A (001)-oriented film of Sb1 Y2 (~8 Å thick, outermost Y replaced by Lu) was studied in HSE12s, where its density of states within about 0.2 eV of the Fermi energy equals 0.701 states/eV per atom.

Within HSEsol, Ge2 Y1 Zn2(110) (Cmcm) (d_slab = 7.8 Å) is found to have a density of states within about 0.2 eV of the Fermi energy of 0.321 states/eV per atom.

Within r2SCAN+SOC, Al3 Ir1 Ru2 Sc3(10-10) (P-62m) (d_slab = 5.9 Å) is found to have a density of states within about 0.2 eV of the Fermi energy of 0.553 states/eV per atom.

Within DFT-r2SCAN, Ge2 Pt1 Rh1(100) (Pmn2₁) (d_slab = 9.1 Å) is found to have a density of states within about 0.2 eV of the Fermi energy of 0.454 states/eV per atom.

Within DFT-r2SCAN, Au1 Cu1 (Pm-3m) is found to have a density of states within about 0.2 eV of the Fermi energy of 0.290 states/eV per atom and a Fermi-surface average of vF of 11.29 10⁵ m/s.

Hf1 N5 Ti2 V2(110) (I4/mmm) (d_slab = 8.5 Å) was studied in DFT-HSE06, where its density of states within about 0.2 eV of the Fermi energy equals 0.363 states/eV per atom.

An isolated sheet of Ta3 Te2 (I4/mmm) (1L) was studied in HSE06+D3(BJ), where its density of states within about 0.2 eV of the Fermi energy equals 0.396 states/eV per atom.

Within vdW-DF3-opt2, the (11-20) surface of RhAuSn2 (P-3m1) (10.4 Å film) is found to have a density of states within about 0.2 eV of the Fermi energy of 0.495 states/eV per atom.

Sb5 Sc6 Te1(010) (C2/m) (d_slab = 18.5 Å) was studied in DFT-r2SCAN, where its density of states within about 0.2 eV of the Fermi energy equals 0.350 states/eV per atom.

Within DFT-PBEsol, tetragonal Sr₂FeMoO₆ (I4/m) is found to have a density of states within about 0.2 eV of the Fermi energy of 0.179 states/eV per atom, a spin polarization near the Fermi level of -99.53 % and a maximum spin magnetic moment on a single atom of 3.607 Bohr magnetons.

Within DFT-PBEsol, Mg1 Ni2 Ta1(110) (P4/mmm) (d_slab = 8.7 Å) is found to have a density of states within about 0.2 eV of the Fermi energy of 0.593 states/eV per atom.

Li1 O3(010) (Imm2) (d_slab = 9.9 Å) was studied in DFT-r2SCAN, where its density of states within about 0.2 eV of the Fermi energy equals 0.192 states/eV per atom.

Ba2RhNi2 (R-3m) was studied in DFT-HSE06, where its density of states within about 0.2 eV of the Fermi energy equals 0.494 states/eV per atom.

The (110) surface of Nb5Mo (P4/mmm) (6.9 Å film) was studied in DFT-HSE06, where its density of states within about 0.2 eV of the Fermi energy equals 0.802 states/eV per atom.

The (001) surface of Mg2PdSn2 (I41/amd) (19.6 Å film) was studied in N12, where its density of states within about 0.2 eV of the Fermi energy equals 0.354 states/eV per atom.

Within r2SCAN+D3(BJ)-ATM, Ag1 Ga1 Sc1(100) (Immm) (d_slab = 4.5 Å) is found to have a density of states within about 0.2 eV of the Fermi energy of 0.888 states/eV per atom.

Ru3 W1(100) (I4/mmm) (d_slab = 7.6 Å) was studied in DFT-r2SCAN, where its density of states within about 0.2 eV of the Fermi energy equals 1.155 states/eV per atom.

Within r2SCAN+SOC, Cu4 Y1 Zn2 (I4/mmm) is found to have a density of states within about 0.2 eV of the Fermi energy of 0.452 states/eV per atom.

Within DFT-r2SCAN, a (010) film of Mg2ZnSi (about 8 Å thick (on the ordered crystal's own axes)) is found to have a density of states within about 0.2 eV of the Fermi energy of 0.417 states/eV per atom.

Within DFT-r2SCAN, Ba1 Ca1 In1 Zn1(110) (F-43m) (d_slab = 13.9 Å) (remark: doubtful) is found to have a density of states within about 0.2 eV of the Fermi energy of 0.831 states/eV per atom.

Within WC, the (001) surface of TaNi (P4/nmm) (17.3 Å film) is found to have a density of states within about 0.2 eV of the Fermi energy of 0.777 states/eV per atom.

Within DFT-PBEsol, Nb2 Ta2 Ti1(110) (C2/m) (d_slab = 4.3 Å) is found to have a density of states within about 0.2 eV of the Fermi energy of 1.435 states/eV per atom.

The (11-20) surface of AuInBi (P63mc) (6.7 Å film) was studied in rMS-RPBEl (remark: doubtful), where its density of states within about 0.2 eV of the Fermi energy equals 0.512 states/eV per atom.

Within DFT-HSE06, Cu1 La4 Zn1(110) (P4/mmm) (d_slab = 10.5 Å) is found to have a density of states within about 0.2 eV of the Fermi energy of 0.871 states/eV per atom.